Computed values

When tetragonal ScPt$_{2}$In (No. 119) is calculated with BEEF-vdW, the density of states within about 0.2 eV of the Fermi level is 0.371 states/eV per atom and the mean Fermi velocity is 5.898 10⁵ m/s. When cubic PtZnIn (No. 216) is calculated with SCAN, the density of states within about 0.2 eV of the Fermi level is 0.373 states/eV per atom and the mean Fermi velocity is 10.72 10⁵ m/s.